According to M06-SX, a neutral Rb vacancy defect (VRb) in rubidium osmium fluoride (Rb2OsF6) in P-3m1 (simulation box of 27 atoms) has a net spin magnetic moment per cell of 7 Bohr magnetons.
According to HSE06, an As atom occupying a S lattice site (AsS) in In2S2Te in I4_1md (1/12 substitution) (remark: doubtful) has a net spin magnetic moment per cell of 0.500 Bohr magnetons and a largest atomic spin magnetic moment of 0.177 Bohr magnetons.
According to r2SCAN, neutral Ti on the Co site (TiCo) in intermetallic Ti3Mo2Co in P4/mmm (simulation box of 24 atoms) (remark: doubtful: the result may have an error that comes from the set-up or the analysis) has a net spin magnetic moment per cell of 1.527 Bohr magnetons.
According to r2SCAN+D3(BJ)-ATM, a C atom occupying a N lattice site (CN) (5-fold site) in Li4Sr3Ge2N6 in C2/m (1/18 substitution) has a net spin magnetic moment per cell of 1 Bohr magnetons and a largest atomic spin magnetic moment of 0.460 Bohr magnetons.
At the r2SCAN level, a neutral Ba self-interstitial (Ba_i) in barium osmium cobalt oxide (BaOsCoO6) in P312 (simulation box of 27 atoms) shows a net spin magnetic moment per cell of 3 Bohr magnetons and a largest atomic spin magnetic moment of 0.862 Bohr magnetons.
At the PBEsol level, a neutral In vacancy defect (VIn) (site 2 of 2) in ordered In0.75Al0.25P in I-42m (simulation box of 32 atoms) (remark: doubtful) shows a net spin magnetic moment per cell of 0.183 Bohr magnetons and a largest atomic spin magnetic moment of 0.020 Bohr magnetons.
At the LDA level, a neutral P vacancy defect (VP) (next to 3 Al and 1 In) in In2AlPAs2 in P3m1 (simulation box of 48 atoms) (remark: doubtful: the moment doesn't fit the electron count, so bands are partly filled on this k-mesh) shows a net spin magnetic moment per cell of 0.773 Bohr magnetons and a largest atomic spin magnetic moment of 0.146 Bohr magnetons.
At the TASK level, neutral Cu at an interstitial site (Cu_i) in NaAlPH in P6_3mc (simulation box of 72 atoms) (remark: doubtful) shows a net spin magnetic moment per cell of 0.250 Bohr magnetons and a largest atomic spin magnetic moment of 0.008 Bohr magnetons.
At the r2SCAN level, Bi substituting for Te (site 3 of 3) in Hg5SSeTe3 in Cm (1 in 9) (remark: doubtful: the moment doesn't fit the electron count, so bands are partly filled on this k-mesh) shows a net spin magnetic moment per cell of 0.574 Bohr magnetons and a largest atomic spin magnetic moment of 0.092 Bohr magnetons.
According to r2SCAN, a Lu atom occupying a Sn lattice site (LuSn) in alpha-PbO2-type tin dioxide in Pbcn (12.5% Lu substitution) has a net spin magnetic moment per cell of 1 Bohr magnetons and a largest atomic spin magnetic moment of 0.177 Bohr magnetons.
According to r2SCAN+rVV10, a Si atom occupying a N lattice site (SiN) in lithium gold nitride (Li7AuN2) in Cmmm (1/12 substitution) (remark: doubtful: the moment doesn't fit the electron count, so bands are partly filled on this k-mesh) has a net spin magnetic moment per cell of 0.875 Bohr magnetons and a largest atomic spin magnetic moment of 0.094 Bohr magnetons.
According to r2SCAN+rVV10, a Pb atom occupying an Al lattice site (PbAl) in strontium aluminum niobate (Sr2AlNbO6) in Fm-3m (1/4 substitution) (remark: doubtful) has a net spin magnetic moment per cell of 0.407 Bohr magnetons and a largest atomic spin magnetic moment of 0.082 Bohr magnetons.
According to vdW-DF-cx, a neutral As vacancy defect (VAs) in B3P2As in P3m1 (simulation box of 24 atoms) (remark: doubtful: the moment doesn't fit the electron count, so bands are partly filled on this k-mesh) has a net spin magnetic moment per cell of 0.625 Bohr magnetons and a largest atomic spin magnetic moment of 0.241 Bohr magnetons.
At the PBEsol+SOC level, a Ga atom occupying a Ni lattice site (GaNi) in NiC2N2S2 in C2/m (1/4 substitution) shows a net spin magnetic moment per cell of 4.994 Bohr magnetons, a largest atomic spin magnetic moment of 1.168 Bohr magnetons and a magnitude of the largest atomic orbital magnetic moment of 0.105 Bohr magnetons.
At the HSE06 level, a S atom occupying an As lattice site (SAs) (next to 4 Al) in GaAl2AsSb2 in P3m1 (1/8 substitution) (remark: doubtful) shows a net spin magnetic moment per cell of 0.000 Bohr magnetons and a largest atomic spin magnetic moment of 0.000 Bohr magnetons.
At the PBEsol level, a Ti atom occupying a Lu lattice site (TiLu) in lutetium oxide (LuO2) in C2/m (1/8 substitution) shows a net spin magnetic moment per cell of 1 Bohr magnetons and a largest atomic spin magnetic moment of 0.218 Bohr magnetons.
According to r2SCAN, a neutral Mn vacancy defect (VMn) (12-fold site) in manganese carbide (Mn4C) in Pm-3m (simulation box of 40 atoms) (remark: doubtful: a reported test of magnetic order or of stability may not show what is said of it) has a net spin magnetic moment per cell of 95.85 Bohr magnetons and a largest atomic spin magnetic moment of 4.000 Bohr magnetons.
According to r2SCAN, a Si atom occupying an As lattice site (SiAs) in potassium silver arsenide (K3Ag3As2) in R-3m (1/8 substitution) has a net spin magnetic moment per cell of 1 Bohr magnetons and a largest atomic spin magnetic moment of 0.152 Bohr magnetons.
According to HSE06, a Cr atom occupying a Nb lattice site (CrNb) in intermetallic NbPt2 in Immm (1/9 substitution) (remark: doubtful) has a net spin magnetic moment per cell of 1.931 Bohr magnetons.
According to LDA, a W atom occupying a Si lattice site (WSi) in zirconium silicate (ZrSiO4) in I4_1/amd (1/6 substitution) has a net spin magnetic moment per cell of 2 Bohr magnetons and a largest atomic spin magnetic moment of 1.121 Bohr magnetons.
According to PBEsol, a Cd atom occupying a Li lattice site (CdLi) in francium lithium tungsten oxide (FrLiWO4) in I-4 (1/4 substitution) has a net spin magnetic moment per cell of 1 Bohr magnetons and a largest atomic spin magnetic moment of 0.249 Bohr magnetons.
At the r2SCAN+D3(BJ)-ATM level, a K atom occupying a Sr lattice site (KSr) in strontium molybdenum oxide (Sr3MoO6) in R-3 (1/12 substitution) shows a net spin magnetic moment per cell of 1 Bohr magnetons and a largest atomic spin magnetic moment of 0.532 Bohr magnetons.
According to r2SCAN, a neutral Lu vacancy defect (VLu) in LuAP (LuAlO3) in Imma (simulation box of 40 atoms) has a net spin magnetic moment per cell of 3 Bohr magnetons and a largest atomic spin magnetic moment of 0.711 Bohr magnetons.
According to PBEsol+SOC, a Cd atom occupying a Si lattice site (CdSi) in β-magnesium orthosilicate (1/8 substitution) has a net spin magnetic moment per cell of 2 Bohr magnetons, a largest atomic spin magnetic moment of 0.375 Bohr magnetons and a magnitude of the largest atomic orbital magnetic moment of 0.007 Bohr magnetons.